Calculated properties

According to r2SCAN, fluorine on the carbon sublattice at the C-core 90° Shockley partial dislocation in silicon carbide in F-43m (Burgers vector 1/6⟨112⟩, line along ⟨110⟩, glide plane (111), core structure: glide set, with the double-period reconstruction, one defect per 12.3 Å of line) (remark: this method missed its lab check in Si; an electronic state is unsure) has a binding energy to the dislocation (positive if they attract, Fermi level 0.52 eV above the valence band) of 3.13 eV and a binding energy to the dislocation (positive if they attract, Fermi level 1.72 eV above the valence band) of 3.62 eV.

According to PBE0-D3(BJ)//ωB97X-D3(BJ), the product complex of the gas-phase ligand exchange Ti(CH3)2Cp2 + BH3 → TiH(CH3)Cp2 + BH2CH3 (singlet spin state) (remark: not checked against measurements) has an enthalpy at 298 K relative to the separated reactants of -193.2 kJ/mol.

According to PBEsol on HSE06 geometries, an Au_Zr center in m-zirconium oxide (charge -2, spin 1/2, about C1 symmetry, nucleus: O with 1 Au at 2.09 Å and 3 Zr at 2.09 to 2.24 Å, 2.09 Å from the atom with the most spin) has an isotropic ¹⁷O hyperfine coupling a of -43.8 MHz, an axial ¹⁷O hyperfine coupling b (A∥ = a + 2b) of -12.5 MHz, a quadrupole coupling eQVzz/h of ¹⁷O of -3.14 MHz and a net spin on the atom (in its Voronoi cell) of 0.081 electrons.

According to binary-encounter-Bethe (BEB) theory on Hartree-Fock orbitals with an ωB97M-V threshold, gaseous B(NMe3) (name: (trimethylamine)boron) (remark: this method missed its lab check) has a peak total electron-impact ionization cross section of 13.4 Å².

At the HSE06 on r2SCAN geometries level, a Ga atom (bonded to 4 O; 3.73 Å from the defect) at an O vacancy holding one H (charge -1; as H on metal; the missing O was bonded to 1 In and 2 Ga; nearest metals Ga at 1.6 Å, Ga at 1.6 Å, In at 2.3 Å, In at 3.4 Å and Ga at 3.6 Å) in a-InGaO (In:Ga = 1:1) (remark: such values missed their lab check; a learned potential made the glass; metals trap two of the electrons, and in HSE06 such forms are almost never as stable as charge +1) shows a quadrupole coupling C_Q of ⁷¹Ga of 23.7 MHz.

According to PBE0-D3(BJ)//ωB97X-D3(BJ), the gas-phase RuH(O)F3 + BH3 ligand-exchange product complex before dissociation into RuH2(O)F2 and BH2F (singlet spin state) (remark: not checked against measurements; a species has a lower, rearranged form) has an enthalpy at 298 K relative to the separated reactants of -203.8 kJ/mol.

According to r2SCAN, cadmium(II) sulfide in P6_3mc (wurtzite phase, under pure shear stress on the (0001) plane in the [1-100] direction) has a true shear stress (at 1.4% shear strain) of 0.21 GPa, a true shear stress (at 3.5% shear strain) of 0.52 GPa, a true shear stress (at 7% shear strain) of 1.02 GPa, a true shear stress (at 10.5% shear strain) of 1.48 GPa, a true shear stress (at 14% shear strain) of 1.89 GPa and a true shear stress (at 17.5% shear strain) of 2.22 GPa.

At the RPBE//r2SCAN+rVV10 level, the reaction O-H* + SnMe(NMe2)3 → O-Sn(NMe2)3* + CH4 (first ligand exchange) on α-cristobalite SiO2(101) surface with 4.9 single silanol groups/nm² (1.63 nm² surface cell) (remark: r2SCAN+rVV10 missed its lab check on barriers; a barrierless path may exist) shows an activation barrier (from the adsorbed state) of 1.76 eV, a transition-state energy (relative to the separated reactants) of 1.50 eV and a reverse barrier (from the adsorbed products) of 2.17 eV.